monoclinic Cd2BaRb2Se4 (space group C2/m)
functional: PET-MAD-S 1.6 (machine-learned potential)
ΔE_f: -1.4 eV atom⁻¹

orthorhombic Sn2Au3Mg8 (space group Cmmm)
functional: r2SCAN+D3(BJ)
remark: doubtful: it includes the strain energy of another functional's geometry
ΔE_f: -0.4 eV atom⁻¹

orthorhombic Bi5Hf4Sb3 (space group Fmm2)
functional: DFT (PBEsol)
ΔE_f: -0.2 eV atom⁻¹

monoclinic Pd8V3Ti (space group C2/m)
functional: DFT (PBEsol)
remark: doubtful: it relaxed to a cell whose proportions differ from the given one's by over 8%
ΔE_f: -0.4 eV atom⁻¹

BaMgAu2Cd (space group C2)
functional: SevenNet-l3i5 (machine-learned potential)
ΔE_f: -0.6 eV atom⁻¹

monoclinic SnTl2HgI4 (space group C2/m)
functional: r2SCAN+D3(BJ)-ATM
ΔE_f: -0.7 eV atom⁻¹

orthorhombic V3Ti (space group Cmcm)
functional: DFT-LDA
remark: doubtful: it includes the strain energy of another functional's geometry
ΔE_f: 0.1 eV atom⁻¹

orthorhombic GaAlTe5 (space group Cmc2_1)
functional: TM
remark: doubtful: it includes the strain energy of another functional's geometry
ΔE_f: -0.3 eV atom⁻¹

tetragonal MoVTa4 (space group P4/mmm)
functional: DFT (r2SCAN)
ΔE_f: -0.1 eV atom⁻¹

Au2Ag4InSn3 (space group Amm2)
functional: DFT-LDA
remark: doubtful: it includes the strain energy of another functional's geometry
ΔE_f: 0.0 eV atom⁻¹

Ti4Nb4Rh (space group I4/mmm)
functional: r2SCAN+D3(BJ)
ΔE_f: -0.2 eV atom⁻¹

trigonal Pb3P2Se6 (space group P-3)
functional: MS2
remark: doubtful: it includes the strain energy of another functional's geometry
ΔE_f: -0.3 eV atom⁻¹

trigonal Sc2CF2 (space group P-3m1), 2D form, 1 layer
functional: PET-MAD-S 1.6+D3(BJ) (machine-learned potential)
ΔE_f: -2.7 eV atom⁻¹

MoPt2-type Pt2W
functional: DFT (r2SCAN)
ΔE_f: -0.3 eV atom⁻¹

HfTaSi (space group P4/nmm)
functional: SCAN+rVV10
ΔE_f: -0.7 eV atom⁻¹

rhombohedral ZrSnBr6 (space group R-3)
functional: rMS-RPBEl
remark: doubtful: it includes the strain energy of another functional's geometry
ΔE_f: -1.1 eV atom⁻¹